{"formula": "BaCaZn", "sg": "P4/nmm, no. 129", "xc": "DFT (PBEsol)", "remark": "without LO-TO splitting", "top optical phonon [cm⁻¹]": 167}
{"formula": "ordered Sn₂.₅Si₀.₅C", "sg": "R3m, no. 160", "xc": "PET-OMat-S (machine-learned potential)", "elastic constant C11 [GPa]": 97.70, "elastic constant C12 [GPa]": 37.14, "elastic constant C13 [GPa]": 23.79, "elastic constant C33 [GPa]": 88.32, "elastic constant C44 [GPa]": -2.87}